MgTiGa2 [P4/mmm], Al substituting for Mg, 1 in 8 / r2SCAN+D3(BJ)-ATM / DOS near EF (about ±0.4 eV) 0.406 states/eV per atom
cubic ordered Ba0.5Ca0.5Mg0.5Zn0.5 [F-43m, no. 216] / SOGGA / DOS near EF (about ±0.4 eV) 0.829 states/eV per atom